rSCAN run on Cs2RbKCd4P4 [C2/m] (remark: doubtful: it includes the strain energy of another functional's geometry) finished: energy of mixing from CsKCd2P2 and CsRbCd2P2 in the P-3m1 structure = 1.956 meV/atom